First-principles data

Formula; Space group; System; observed; Method; Remark; Computed band gap [eV]
beta-silicon nitride; -; under biaxial strain of +3% in the (112̄0) plane; unstrained Si3N4 (amorphous): band gap = 5.0 eV (stoichiometric); HSE; -; 5.17
Ba2HfPbO6; P4/mmm; +1.5% biaxial strain in the (001) plane; -; HSE06@PBE; doubtful: the step to a band edge, which was taken from another method's bands, may not hold here; 1.80
lead(II) oxide (PbO); -; 2D sheet; -; HSE; -; 3.55
Sb₂STe₂; -; 2D sheet, +2.4% in-plane biaxial strain; -; r²SCAN; -; 1.00
Ge3Si5; Pmm2; +1.5% biaxial strain in the (001) plane; -; HSE; doubtful: the step to a band edge, which was taken from another method's bands, may not hold here; 0.86
θ-Al2O3; C2/m; -; band gap = 7.4 eV (θ); GW (G0W0@PBE); -; 7.21
Ba2SnTiO6; Pmm2; -; -; LDA; -; 1.54
trigonal MgZn₂Te₃; #156; -; -; HSE06@PBE; -; 2.23